DFT results

We ran rev-vdW-DF2 on the reaction RhH(PF3)4* → RhH(PF3)3* + PF3* on Rh(111) precovered with 5.7 NH per nm² (1.57 nm² cell) (remark: this method missed its lab check on clean surfaces' barriers; any barrier to entering the layer is left out) and found that its energy of the activated complex relative to the reactant in the gas phase is -0.91 eV.